Calculated properties

Ba2BeSiO2N2 (C2) | G0W0 from r2SCAN | calculated G₀W₀ gap 4.76 eV